{"compound": "wurtzite GaN with Zn on 16.7% of the cation sites and Zr on 16.7% of the cation sites", "system": "(0001) film at +2% biaxial strain, one quasi-random Ga32Zn8Zr8N48 cell, lowest unconstrained path found for polarization reversal in 48 formula units", "method": "DFT (LDA)", "remark": "not checked against measurements", "switching barrier E_b [meV per formula unit]": 80.4}
{"compound": "α-cristobalite SiO2(101) with a single-silanol density of 4.9 nm⁻²", "system": "reaction O-Pd(acac)* + H2 → O-PdH* + Hacac (co-reactant's ligand exchange; following O-H* + Pd(acac)2 → O-Pd(acac)* + Hacac; the grafted Pd is bonded to one O and one OH of the surface), 1.63 nm² cell", "method": "HSE06-D3(BJ)//r2SCAN+rVV10", "remark": "not checked against measurements", "reactant E_ad (negative for exothermic adsorption) [eV]": -0.09, "E_rxn (non-interacting reactants to non-interacting products) [eV]": 1.05, "reaction energy ΔE_r before product desorption, referenced to the separated reactants [eV]": 0.01, "desorption energy E_des of the gaseous product [eV]": 1.04}
{"compound": "the reaction SiH4* + Br* → SiH3* + HBr* on Si-terminated HfSi(210) (axes b < c < a)", "method": "r2SCAN+rVV10//rev-vdW-DF2", "remark": "not checked against measurements", "surface reaction energy ΔE, each adsorbate in its own cell [eV]": 1.48}
{"compound": "gas-phase reaction Ru(Me-amd)3 → Ru(Me-amd)2 + Me-amd", "system": "Me-amd: N,N'-dimethylacetamidinato", "method": "a collision-limit estimate on PBE0-D3(BJ)", "remark": "not checked against measurements", "upper bound on log10(k∞/s⁻¹) at 200 °C": -8.3, "upper bound on log10(k∞/s⁻¹) at 300 °C": -3.1, "upper bound on log10(k∞/s⁻¹) at 400 °C": 0.6}
{"compound": "a bilayer of H-MoSeTe (Se-Mo-Te from the bottom) sliding from AbA BaB to AbA CbC stacking", "system": "sites lettered from the bottom, anions in capitals", "method": "rev-vdW-DF2", "remark": "not checked against measurements; sensitive to the choice of valence shells", "binding energy between AbA BaB-stacked layers [meV/Å^2]": 23.90, "energy barrier for sliding out of AbA BaB stacking [meV per unit cell]": 35.68, "interlayer slip barrier per unit area from the AbA BaB-stacked structure [meV/Å^2]": 3.546, "activation barrier E_a along the sliding path from AbA CbC stacking [meV per unit cell]": 4.07, "max. interlayer shear stress (initial stacking AbA BaB) [MPa]": 695}
{"compound": "hydroxylated m-HfO2(-111) slab carrying 2.3 terminal OH and 2.3 bridging OH groups per square nanometre", "system": "reaction O-H* + BCl3 → O-BCl2* + HCl (first ligand exchange), 1.31 nm² cell", "method": "HSE06-D3(BJ)//r2SCAN+rVV10", "remark": "not checked against measurements", "E_rxn (non-interacting reactants to non-interacting products) [eV]": -1.23, "ΔE from infinitely separated reactants to infinitely separated products for the best of the sites tested [eV]": -2.40, "reaction energy ΔE_r before product desorption, referenced to the separated reactants [eV]": -1.85, "desorption energy E_des of the gaseous product [eV]": 0.62}
{"compound": "adsorbed In monomer on Ru(0001) with a complete H adlayer occupying the threefold fcc sites", "method": "r2SCAN+rVV10", "d_min(adatom–H) at the lowest-energy adsorption site [angstrom]": 2.36, "perpendicular height over the clean surface's highest atom, in the most favorable site [angstrom]": 1.72, "net atomic charge from Bader analysis at the most stable site [e]": 0.55, "absolute value of the Hirshfeld-projected spin moment on the adatom, most stable site [μB]": 0.00}
{"compound": "B on Si's site with added H near the interface of Si3N4 on Si(001)", "system": "0.7 Å into the Si from interface 1", "method": "DFT-r2SCAN", "remark": "one site in one model; includes a wider rearrangement of the stack; not checked against measurements", "E(products) − E(reactants) for passivation by atom exchange with molecular H2, with ε_F at silicon midgap [eV]": -0.48}
{"compound": "wurtzite gallium mononitride", "system": "N_i-Fe_Ga, charge 0, spin 2, about Cs symmetry, nucleus: Ga with 4 N at 1.86 to 1.92 Å, 3.49 Å from the atom with the most spin", "method": "DD-PBE0 on HSE06 geometries", "remark": "the isotropic part lacks core polarization", "⁶⁹Ga isotropic hyperfine coupling [MHz]": -16.5, "b(⁶⁹Ga) (axial hf term, A∥ = a + 2b) [MHz]": -2.00}
{"compound": "CH3O on the (110) surface of molybdenum precovered with 4.5 N(CH3)2 species per nm²", "system": "1.12 nm² cell", "method": "RPBE//rev-vdW-DF2", "remark": "the same calculation in rev-vdW-DF2 missed its lab check on clean surfaces; the layer rearranges into a higher form than its reference, and a lower one may exist", "formation energy referenced to gas-phase CH4, H2O and H2 [eV]": 1.13, "coverage-induced change in adsorption energy from the clean surface (positive if weaker) [eV]": 0.83}
{"compound": "sinoite (disilicon dinitride oxide)", "system": "N_O, net spin 1 μB at charge 0 and 0 μB at charge -1", "method": "DFT-HSE06", "remark": "such energies were too low in their lab check", "vertical optical emission energy, conduction band to defect, charge 0 before capture [eV]": 3.39, "vertical photoionization energy for electron emission from charge state -1 [eV]": 5.56, "vertical emission energy for radiative capture of a hole by the defect in charge state -1 [eV]": 1.04, "vertical hole photoionization energy of the defect in charge state 0 [eV]": 3.21}
{"compound": "indium monophosphide (InP)", "space_group": "F-43m, No. 216", "system": "periodically ordered alloy containing 1 Sb_P per 8 P lattice sites, neutral In8P7Sb cell of symmetry F-43m, in shear on (111) along [11-2], other stresses relaxed", "method": "DFT-r2SCAN", "shear stress based on instantaneous area at a shear strain γ of 35% [GPa]": 3.78}
{"compound": "α-aluminum(III) oxide", "space_group": "R-3c, No. 167", "system": "Si_Al-Hf_Al, charge +1, spin 1/2, about C3 symmetry, nucleus: Al with 6 O at 1.80 to 2.10 Å, 2.94 Å from the atom with the most spin, mean of 3 alike", "method": "DFT-HSE06", "remark": "this charge is never the stable one; the isotropic part lacks core polarization", "principal ²⁷Al hyperfine coupling of smallest magnitude [MHz]": -1.87, "²⁷Al principal hyperfine constant A_ii (middle in magnitude) [MHz]": -3.38, "²⁷Al principal hyperfine constant A_ii (largest in magnitude) [MHz]": -3.81}
{"compound": "otherwise clean (10-10)-oriented InN surface", "system": "reaction GaCl2* + H* → GaCl* + HCl(g) (elimination from an adsorbed fragment; the group's Cl leaves with the other site's H) at two bonded surface atoms (In-H and N-GaCl2), 1.61 nm² cell", "method": "HSE06-D3(BJ)//r2SCAN+rVV10", "remark": "not checked against measurements; the products lie above the transition state; the saddle covers only part of the step; the surface rearranged as it relaxed", "E_a [eV]": 0.24, "ΔE‡_overall, largest rise from any state to a subsequent one, desorption step included [eV]": 2.06}
{"compound": "amorphous In-Ga mixed oxide with a molar In-to-Ga ratio of 1:5", "system": "O atom (bonded to 1 In and 2 Ga; 3.20 Å from the defect) (the higher in coupling of 2 such) at an O vacancy (charge 0; the missing O was bonded to 3 Ga; nearest metals Ga at 1.4 Å, Ga at 1.6 Å, Ga at 2.8 Å, Ga at 3.2 Å and Ga at 3.4 Å)", "method": "HSE06 on r2SCAN geometries", "remark": "such values missed their lab check; a learned potential made the glass", "¹⁷O NMR quadrupolar coupling parameter C_Q [MHz]": 5.51}
{"compound": "F_i in a-In-Ga-Zn-O (In:Ga:Zn = 5:1:6)", "method": "DD-PBE0", "remark": "a learned potential made the glass; not checked against measurements; a lower hop is often missed; one hop doesn't show how mobile it is", "standard deviation over sites of the lowest single-hop barrier for F migration, charge -1 [eV]": 0.49}